Simulation summary

Formula, Case, Theory, Surface energy relative to the bulk and H2 molecules [J/m²]
4H-germanium, "(0001) surface plane, H-terminated 13.4 Å slab", DFT (LDA), 0.148